{"compound": "B2AsSb", "space_group": "R3m", "system": "[1-100] axis strained uniaxially by +3%", "method": "DFT (r2SCAN)", "remark": "without LO-TO splitting", "maximum zone-center phonon frequency (no LO-TO splitting) [cm-1]": 668}